Computed values

Task: estimate the r²SCAN+rVV10 result for an individual Ge atom on the (110) surface of W.
Answer: distance to the nearest W atom (at its lowest site) 2.51 Å, height above the clean surface's outermost atom (at its lowest site) 1.88 Å, Bader charge (at its lowest site) -0.39 e and magnitude of its Hirshfeld spin moment (at its lowest site) 0.00 μB

Task: estimate the r²SCAN+rVV10 result for a single bismuth adatom on bare WC(0001) ending in W.
Answer: distance to the nearest W atom (at the easiest hop's saddle) 2.69 Å, height above the clean surface's outermost atom (at the easiest hop's saddle) 2.35 Å, Bader charge (at the easiest hop's saddle) -0.20 e and magnitude of its Hirshfeld spin moment (at the easiest hop's saddle) 0.00 μB